Calculated properties

Q: What does r2SCAN give for the F interstitial at the (211) twin boundary of C11b-type WSi₂ (one solute atom per 0.85 nm²) (remark: not checked against measurements)?
A: The segregation energy from an interstitial site in bulk WSi2 (negative if bound) (most stable site) is -3.26 eV.